formula	symmetry	functional	atomic volume [Å3/atom]
monoclinic InBGa₄Al₆Sb₁₂	Cm, monoclinic	PBEsol	28.3
orthorhombic ordered Mo₀.₅W₀.₅Si₂	Cmmm, orthorhombic	PET-OMat-S (machine-learned potential)	13.6